LC-ωPBE-D3(BJ)/SMD//B3LYP-D4 predicts that SiHF3 + NH2OH → SiF3(ONH2) + H2 (in water) (1 mol dm⁻³ in pure water, undissociated forms, no explicit solvent) (remark: checked against only a few measurements) has a ΔrG(25 °C) of -60.1 kJ mol⁻¹.

ωB97M-V/C-PCM//B3LYP-D4 gives HF + Sn(OH)3(NHSnF3) → SnF4 + Sn(OH)3(NH2) (in water) (1 mol dm⁻³ in pure water, undissociated forms, no explicit solvent) (remark: checked against only a few measurements) a ΔrG(25 °C) of -3.3 kJ mol⁻¹.

DLPNO-CCSD(T)/CBS//B3LYP-D4 plus ωB97M-V/SMD solvation gives CH3C(O)OOH + SiH2(CH3)2 → CH3COOH + SiH(OH)(CH3)2 (in water) (1 mol dm⁻³ in pure water, undissociated forms, no explicit solvent) (remark: checked against only a few measurements) a ΔrG(25 °C) of -442.4 kJ mol⁻¹.

DLPNO-CCSD(T)/CBS//B3LYP-D4 plus ωB97M-V/SMD solvation predicts that S(O)2(OH)(OOH) + SiH(SiH3)(OSiH3)2 → H2SO4 + Si(OH)(SiH3)(OSiH3)2 (in water) (1 mol dm⁻³ in pure water, undissociated forms, no explicit solvent) (remark: checked against only a few measurements) has a ΔrG(25 °C) of -480.3 kJ mol⁻¹.

ωB97M-V/SMD//B3LYP-D4 gives HF + Al(OH)2(PH2)(H2O) → PH3 + AlF(OH)2(H2O) (in water) (1 mol dm⁻³ in pure water, undissociated forms, no explicit solvent) (remark: checked against only a few measurements; the continuum hydrates HF too weakly) a ΔrG(25 °C) of -151.2 kJ mol⁻¹ and an electronic energy change of the reaction of -144.5 kJ mol⁻¹.

LC-ωPBE-D3(BJ)/SMD//B3LYP-D4 predicts that the aqueous reaction SiF3(SiH3) + S(O)2(OH)(OOH) → SiF3(OSiH3) + H2SO4 (undissociated molecules at 1 mol/L in pure water, no explicit solvent) (remark: checked against only a few measurements) has a ΔrG(25 °C) of -548.9 kJ mol⁻¹.

r2SCAN-D4/SMD//B3LYP-D4 gives the forward reaction of the aqueous equilibrium Si(OH)(NH2)2(N(SiH3)2) + H2O2 ⇌ Si(OH)(NH2)2(OOH) + SiH3(NHSiH3) (1 mol dm⁻³ in pure water, undissociated forms, no explicit solvent) (remark: checked against only a few measurements) a ΔrG(25 °C) of -26.6 kJ mol⁻¹.

r2SCAN-D4/SMD//B3LYP-D4 gives the aqueous reaction H2O2 + H10O7Si5 (SMILES O[Si]1(O)O[SiH2]O[SiH2]O[SiH2]O[SiH2]O1) → Si(OH)2(OOH)(OSiH2OSiH2OSiH2OSiH2OH) (1 mol dm⁻³ in pure water, undissociated forms, no explicit solvent) (remark: checked against only a few measurements) a ΔrG(25 °C) of 42.8 kJ mol⁻¹.

DLPNO-CCSD(T)/CBS//B3LYP-D4 plus ωB97M-V/SMD solvation predicts that HBr + AlCl2(SbH2)(H2O) → AlBrCl2(H2O) + SbH3 (in water) (1 mol dm⁻³ in pure water, undissociated forms, no explicit solvent) (remark: checked against only a few measurements) has a ΔrG(25 °C) of -107.9 kJ mol⁻¹.

PBE0-D3(BJ)/SMD//B3LYP-D4 gives SiF3(SiH2PH2) + H2O2 → SiF3(OSiH2PH2) + H2O (in water) (1 mol dm⁻³ in pure water, undissociated forms, no explicit solvent) (remark: checked against only a few measurements) a ΔrG(25 °C) of -512.5 kJ mol⁻¹.

ωB97M-V/SMD//B3LYP-D4 predicts that H2O + Al(OH)2(AsH2)(H2O) → AsH3 + Al(OH)3(H2O) (in water) (1 mol dm⁻³ in pure water, undissociated forms, no explicit solvent) (remark: checked against only a few measurements) has a ΔrG(25 °C) of -86.1 kJ mol⁻¹ and an electronic energy change of the reaction of -66.6 kJ mol⁻¹.

r2SCAN-D4/SMD//B3LYP-D4 gives H2O + Al(OH)2(OAlCl2(H2O))(H2O) = AlCl2(OH)(H2O) + Al(OH)3(H2O) (aqueous, left to right) (1 mol dm⁻³ in pure water, undissociated forms, no explicit solvent) (remark: checked against only a few measurements) a ΔrG(25 °C) of 43.0 kJ mol⁻¹.

ωB97M-V/SMD//B3LYP-D4 predicts that the conversion of HCl + Al(NH2)2(NH3)(NHAl(NH2)2(NH3)) to AlCl(NH2)2(NH3) + Al(NH2)3(NH3) in water (1 mol dm⁻³ in pure water, undissociated forms, no explicit solvent) (remark: checked against only a few measurements) has a ΔrG(25 °C) of -100.2 kJ mol⁻¹ and an electronic energy change of the reaction of -89.2 kJ mol⁻¹.

ωB97M-V/C-PCM//B3LYP-D4 gives HOCl + SiH2(OH)(GeH3) → HCl + SiH2(OH)(OGeH3) (in water) (1 mol dm⁻³ in pure water, undissociated forms, no explicit solvent) (remark: checked against only a few measurements) a ΔrG(25 °C) of -376.6 kJ mol⁻¹.

r2SCAN-D4/SMD//B3LYP-D4 predicts that H2O2 + Hf(OH)3(OHfF3) → HfF3(OOH) + Hf(OH)4 (in water) (1 mol dm⁻³ in pure water, undissociated forms, no explicit solvent) (remark: checked against only a few measurements) has a ΔrG(25 °C) of 6.1 kJ mol⁻¹.

LC-ωPBE-D3(BJ)/SMD//B3LYP-D4 gives the aqueous reaction H2O2 + Si(OSiH3)3(NHSiH3) → SiH3(NH2) + Si(OOH)(OSiH3)3 (undissociated molecules at 1 mol/L in pure water, no explicit solvent) (remark: checked against only a few measurements) a ΔrG(25 °C) of -0.9 kJ mol⁻¹.

r2SCAN-D4/SMD//B3LYP-D4 gives HF + In(OH)2(NHInF2(H2O))(H2O) = In(OH)2(NH2)(H2O) + InF3(H2O) (aqueous, left to right) (1 mol dm⁻³ in pure water, undissociated forms, no explicit solvent) (remark: checked against only a few measurements; the continuum hydrates HF too weakly) a ΔrG(25 °C) of -21.6 kJ mol⁻¹.

ωB97M-V/SMD//B3LYP-D4 gives H2O2 + Zn(OH)(SH)(H2O)2 → H2O + Zn(OH)(OSH)(H2O)2 (in water) (1 mol dm⁻³ in pure water, undissociated forms, no explicit solvent) (remark: checked against only a few measurements) a ΔrG(25 °C) of -152.2 kJ mol⁻¹ and an electronic energy change of the reaction of -168.8 kJ mol⁻¹.

ωB97M-V/C-PCM//B3LYP-D4 gives the aqueous conversion of H3PO4 and GeH(OH)(SiH3)2 into H2O and P(O)(OH)2(OGeH(SiH3)2) (1 mol dm⁻³ in pure water, undissociated forms, no explicit solvent) (remark: checked against only a few measurements) a ΔrG(25 °C) of -13.9 kJ mol⁻¹.

DLPNO-CCSD(T)/CBS//B3LYP-D4 plus ωB97M-V/SMD solvation gives the reaction between H3PO4 and AlCl2(SbH2)(H2O) in aqueous solution giving P(O)(OH)2(OAlCl2(H2O)) and SbH3 (1 mol dm⁻³ in pure water, undissociated forms, no explicit solvent) (remark: checked against only a few measurements) a ΔrG(25 °C) of -112.7 kJ mol⁻¹.

ωB97M-V/SMD//B3LYP-D4 gives the aqueous reaction CH3C(O)OOH + SiF3(CH2SiH3) → CH3COOH + SiF3(OCH2SiH3) (undissociated molecules at 1 mol/L in pure water, no explicit solvent) (remark: checked against only a few measurements) a ΔrG(25 °C) of -293.7 kJ mol⁻¹ and an electronic energy change of the reaction of -299.9 kJ mol⁻¹.

ωB97M-V/SMD//B3LYP-D4 predicts that HOCl + Si(SiH3)4 → HCl + Si(SiH3)3(OSiH3) (in water) (1 mol dm⁻³ in pure water, undissociated forms, no explicit solvent) (remark: checked against only a few measurements) has a ΔrG(25 °C) of -380.1 kJ mol⁻¹ and an electronic energy change of the reaction of -383.2 kJ mol⁻¹.

ωB97M-V/C-PCM//B3LYP-D4 predicts that the reaction between H3PO4 and Zr(OH)3(OZrF2(OH)) forming ZrF2(OH)(OP(O)(OH)2) and Zr(OH)4 in aqueous solution (1 mol dm⁻³ in pure water, undissociated forms, no explicit solvent) (remark: checked against only a few measurements) has a ΔrG(25 °C) of -8.1 kJ mol⁻¹.

ωB97M-V/C-PCM//B3LYP-D4 gives SiF2(OH)(CH3) + NH2OH → CH4 + SiF2(OH)(ONH2) (in water) (1 mol dm⁻³ in pure water, undissociated forms, no explicit solvent) (remark: checked against only a few measurements) a ΔrG(25 °C) of -75.1 kJ mol⁻¹.

DLPNO-CCSD(T)/CBS//B3LYP-D4 plus ωB97M-V/SMD solvation predicts that the aqueous reaction Si(OH)2(NHSiH3)(OP(O)(OH)2) + H2O2 → SiH3(NH2) + Si(OH)2(OOH)(OP(O)(OH)2) (1 mol dm⁻³ in pure water, undissociated forms, no explicit solvent) (remark: checked against only a few measurements) has a ΔrG(25 °C) of -10.9 kJ mol⁻¹.

ωB97M-V/C-PCM//B3LYP-D4 predicts that HF + Hf(OH)(OSiH3)3 → SiH3(OH) + HfF(OH)(OSiH3)2 (in water) (1 mol dm⁻³ in pure water, undissociated forms, no explicit solvent) (remark: checked against only a few measurements) has a ΔrG(25 °C) of -28.4 kJ mol⁻¹.

r2SCAN-D4/SMD//B3LYP-D4 gives the aqueous reaction H2O2 + Si(OSiH3)4 → Si(OOH)(OSiH3)3 + SiH3(OH) (undissociated molecules at 1 mol/L in pure water, no explicit solvent) (remark: checked against only a few measurements) a ΔrG(25 °C) of 30.4 kJ mol⁻¹.

LC-ωPBE-D3(BJ)/SMD//B3LYP-D4 gives H2O + Ge(GeH3)2(OGeH3)2 → GeH4 + Ge(OH)(GeH3)(OGeH3)2 (in water) (1 mol dm⁻³ in pure water, undissociated forms, no explicit solvent) (remark: checked against only a few measurements) a ΔrG(25 °C) of -21.9 kJ mol⁻¹.

ωB97M-V/SMD//B3LYP-D4 predicts that SiHF(SiH3)2 + HOCl → HCl + SiF(OH)(SiH3)2 (in water) (1 mol dm⁻³ in pure water, undissociated forms, no explicit solvent) (remark: checked against only a few measurements) has a ΔrG(25 °C) of -347.8 kJ mol⁻¹ and an electronic energy change of the reaction of -355.6 kJ mol⁻¹.

ωB97M-V/C-PCM//B3LYP-D4 predicts that the conversion of H2O2 + Si(OH)3(NHSi(OH)3) to Si(OH)3(NH2) + Si(OH)3(OOH) in water (1 mol dm⁻³ in pure water, undissociated forms, no explicit solvent) (remark: checked against only a few measurements) has a ΔrG(25 °C) of -21.1 kJ mol⁻¹.

PBE0-D3(BJ)/SMD//B3LYP-D4 gives the aqueous reaction HOCl + H14Si9 (SMILES [SiH2]1[SiH]2[SiH2][SiH]3[SiH2][SiH]1[SiH2][SiH]3[SiH2]2) → HCl + H14OSi9 (SMILES O[Si]12[SiH2][SiH]3[SiH2][SiH]([SiH2][SiH]1[SiH2]3)[SiH2]2) (1 mol dm⁻³ in pure water, undissociated forms, no explicit solvent) (remark: checked against only a few measurements) a ΔrG(25 °C) of -305.5 kJ mol⁻¹.

LC-ωPBE-D3(BJ)/SMD//B3LYP-D4 predicts that HF + Si(OH)3(SiF3) → SiHF3 + SiF(OH)3 (in water) (1 mol dm⁻³ in pure water, undissociated forms, no explicit solvent) (remark: checked against only a few measurements; the continuum hydrates HF too weakly) has a ΔrG(25 °C) of -158.1 kJ mol⁻¹.